MgCaF4 (C2/c), absolute temperature 600 K by DFT-r2SCAN -> frequency ω at which the normalized cumulative κL reaches 50% 86 cm⁻¹, frequency ω at which the normalized cumulative κL reaches 90% 306 cm⁻¹
NiMgO2 (R-3m), absolute temperature 300 K by r²SCAN+U -> frequency ω at which the normalized cumulative κL reaches 50% 119 cm⁻¹, frequency ω at which the normalized cumulative κL reaches 90% 341 cm⁻¹
CaGeSe2 (Pmn21), absolute temperature 300 K by r²SCAN+rVV10 -> frequency ω at which the normalized cumulative κL reaches 50% 92 cm⁻¹, frequency ω at which the normalized cumulative κL reaches 90% 199 cm⁻¹
CaSeO3 (Pnma), at 300 K by DFT-r2SCAN -> frequency ω at which the normalized cumulative κL reaches 50% 69 cm⁻¹, frequency ω at which the normalized cumulative κL reaches 90% 176 cm⁻¹
monazite-type lanthanum orthoarsenate, absolute temperature 300 K by DFT-r2SCAN -> frequency ω at which the normalized cumulative κL reaches 50% 58 cm⁻¹, frequency ω at which the normalized cumulative κL reaches 90% 241 cm⁻¹
NiCa2TeO6 (P21/c), absolute temperature 300 K by r²SCAN+U -> frequency ω at which the normalized cumulative κL reaches 50% 80 cm⁻¹, frequency ω at which the normalized cumulative κL reaches 90% 188 cm⁻¹
strontium cobalt vanadate (SrCo2V2O8) (I41cd), absolute temperature 600 K by r²SCAN+U -> frequency ω at which the normalized cumulative κL reaches 50% 48 cm⁻¹, frequency ω at which the normalized cumulative κL reaches 90% 298 cm⁻¹
MgIrTaO6 (P42nm), at 600 K by DFT-r2SCAN -> frequency ω at which the normalized cumulative κL reaches 50% 57 cm⁻¹, frequency ω at which the normalized cumulative κL reaches 90% 178 cm⁻¹
GaAl3Sb4 (P-43m), at 600 K by r²SCAN+rVV10 -> frequency ω at which the normalized cumulative κL reaches 50% 39 cm⁻¹, frequency ω at which the normalized cumulative κL reaches 90% 87 cm⁻¹
MnCa2As2 (Ibam), absolute temperature 600 K by DFT-r2SCAN -> frequency ω at which the normalized cumulative κL reaches 50% 46 cm⁻¹, frequency ω at which the normalized cumulative κL reaches 90% 133 cm⁻¹
Ti3O (P312), at 300 K by DFT-r2SCAN -> frequency ω at which the normalized cumulative κL reaches 50% 105 cm⁻¹, frequency ω at which the normalized cumulative κL reaches 90% 201 cm⁻¹
Y2BaSe4 (Pnma), absolute temperature 600 K by r²SCAN+rVV10 -> frequency ω at which the normalized cumulative κL reaches 50% 46 cm⁻¹, frequency ω at which the normalized cumulative κL reaches 90% 112 cm⁻¹